First-principles data

At the HSE06 fit to orders level, double perovskite Tb2NiMnO6 (transition: Curie) shows a mean-field estimate of the Curie point from Jij fitted to HSE06 spin-configuration energies of 169 K, a paramagnetic Curie temperature θp by energy-mapping analysis with HSE06 of 159 K, a spin-wave bandwidth (HSE06, total-energy mapping) of 77 meV and a spin-wave stiffness constant from a fit to HSE06 energies of magnetic configurations of 68 meV Å².